DFT results

## hydroxylated monoclinic HfO2(-111), with 2.3 terminal OH and 2.3 bridging OH per nm², N atom (in C12H30N4W; bonded to C and W) of reacted W(NtBu)2(NMe2)2 (turned into C12H31N4OW (with OH from the slab, on Hf and O)), coverage 0.57 per nm²
r²SCAN ΔSCF on r²SCAN+rVV10 geometries results
remark: not checked against measurements; other products may be lower
core-level N 1s binding-energy shift (relative to N bonded to C and W in gaseous W(NtBu)2(NMe2)2): 0.41 eV
initial-state part of the N 1s shift (relative to N bonded to C and W in gaseous W(NtBu)2(NMe2)2): 1.36 eV
final-state (screening) part of the N 1s shift (relative to N bonded to C and W in gaseous W(NtBu)2(NMe2)2): -0.95 eV